First-principles data

## tetragonal Rh2TaGa in I4/mmm, (112) slab
r2SCAN meta-GGA results
work function: 4.53 eV

## tetragonal Fe3Pd13 in P4/mmm, (114) slab
r2SCAN meta-GGA results
work function: 4.97 eV